DFT results

monoclinic HfO2 [P21/c], Rh on Hf's site, in its lowest form at each charge
functional: r²SCAN
remark: the supercell may bias an open shell's anisotropy; not checked against measurements
lowest eigenvalue of the elastic dipole tensor in charge state 0 (positive for lattice expansion): -10.1 eV
intermediate eigenvalue of the elastic dipole tensor in charge state 0 (positive for lattice expansion): -0.8 eV
highest principal component of the elastic dipole tensor, P_max (charge state 0, positive for expansion of the host): 4.0 eV

4H-SiC [P63mc], B on C's site next to a vacancy of C, in the lowest form on its migration path
functional: r²SCAN
remark: a rival form or path lies close; not checked against measurements
min eig(P_ij), elastic dipole tensor, q = -1, E_F − E_VBM = 0 (positive for expansion): -9.6 eV
median eigenvalue of P_ij for q = -1 and E_F = E_v (positive = lattice expansion): 0.4 eV
highest principal component of the elastic dipole tensor, P_max (charge state -1, Fermi level at the valence band maximum, positive for expansion of the host): 21.5 eV